According to HSE03, TiSiC2 in P3m1 has a calculated energy band gap of 1.53 eV.
At the DFT (PBE) level, NdCrB4 (neodymium chromium boride) in Pbam, no. 55 shows an average volume per atom of 10.4 Å³ per atom.